Calculated properties

Nb₅Ir₇ intermetallic in Pmm2 was studied in DFT-r2SCAN, where its volume equals 15.6 Å³ per atom.